1. amorphous In-Ga-Zn-O (In:Ga:Zn = 2:3:1), Ga atom (bonded to 4 O; 3.43 Å from the defect) at an O vacancy holding one H (charge +1; as H on metal; the missing O was bonded to 2 Ga and 1 Zn; nearest metals Ga at 1.7 Å, Ga at 1.7 Å, Zn at 2.6 Å, Ga at 3.5 Å and Zn at 3.5 Å): DFT-r2SCAN (remark: not checked against measurements; a learned potential made the glass; includes a lasting rearrangement of the glass; without the cell's charged background, about 0.2 eV higher per unit of positive charge; with the core hole its sign may differ) Ga 1s binding energy shift without final-state effects, relative to the Ga average in the defect-free film 0.26 eV, Ga 1s binding energy shift without final-state effects, relative to the same atom in the absence of the defect -0.05 eV
2. α-cristobalite SiO<sub>2</sub>(101) with single silanols (one OH per surface Si) at 4.9 per nm², reaction O-Mn(C5H5)* + N2H4 → O-Mn(NHNH2)* + CpH (co-reactant's ligand exchange; following O-H* + MnCp2 → O-Mn(C5H5)* + CpH; the grafted Mn is bonded to one O and one OH of the surface), 1.63 nm² cell: transition-state theory on rev-vdW-DF2//r2SCAN+rVV10 (remark: r2SCAN+rVV10 missed its lab check on barriers; the products lie above the transition state; the reference surface isn't in its lowest form) log₁₀ of the first-order rate constant for reaction from the adsorbed state, in s⁻¹, at 300 °C 5.5, log₁₀ of the first-order rate constant for reaction from the adsorbed state, in s⁻¹, at 400 °C 6.5